DFT results

[SevenNet-l3i5 (machine-learned potential)] GdCuO2 (space group #166): lowest optical phonon at the zone centre (negative if imaginary) = 108.8 cm⁻¹
[DFT-r2SCAN] Rh6CoPt (space group Cmmm): density = 13.20 g/cm³, mean distance to the nearest neighbour = 2.659 Å, lattice constant a = 5.386 Å, lattice constant b = 7.556 Å, lattice constant c = 5.387 Å, mean distance from the Co site to its 12 nearest neighbours = 2.677 Å
[DFT (LDA)] Hf2ZrN2 (space group #160): density of states within about 0.2 eV of the Fermi level = 0.458 states/eV per atom
[MACE-MPA-0+D3(BJ) (machine-learned potential)] tetragonal CsAuBr3 perovskite (space group #139), -0.8% biaxial strain in the (001) plane: volume = 34.2 Å³/atom
[DFT-r2SCAN] Fe8Ag (space group #139): magnetic moment = 2.47 μB/atom
[Hartree-Fock] Ba3ZrTi2O9 (space group #38), -0.5% biaxial strain in the (001) plane: calculated smallest direct gap = 12.44 eV
[DFT-HSE06] Na2InBiI6 (space group #146), +1% biaxial strain in the (0001) plane: volume = 43.1 Å³/atom
[r²SCAN+rVV10] TiRhAgAl (space group #119): density of states within about 0.2 eV of the Fermi level = 0.794 states/eV per atom, mean Fermi velocity = 2.705 10⁵ m/s
[PBEsol+U] Ca2NiPdO6 (space group #148), R-3 order with 0% unlike pairs: calculated band gap = 0.83 eV
[DFT (LDA)] BaPtPb3 (space group #107): formation energy = -0.51 eV/atom
[MS-PBEl] Au6CdAs (space group Pmm2): volume = 17.5 Å³/atom
[DFT-r2SCAN] ZrGe2Si3N8 (space group #9): calculated smallest direct gap = 3.463 eV
[HSE12s] Li2RhGa (space group #216), -1.2% biaxial strain in the (001) plane: density of states within about 0.2 eV of the Fermi level = 0.274 states/eV per atom, mean Fermi velocity = 9.332 10⁵ m/s, energy relative to the unstrained cell = 0.091 meV/atom, mean in-plane stress, positive in tension = -0.411 GPa
[revTPSS] YAg2In2 (space group #139): density of states within about 0.2 eV of the Fermi level = 0.482 states/eV per atom
[DFT-PBEsol] Rb3Cl2Br (space group P-3m1): bulk modulus = 16 GPa
[DFT (LDA)] L21 MnFe2Si, +3% biaxial strain in the (001) plane, other dimensions held: magnetic moment = 0.75 μB/atom [experiment: unstrained MnFe2Si (L2_1, Fm-3m): saturation moment per atom 0.583 μB]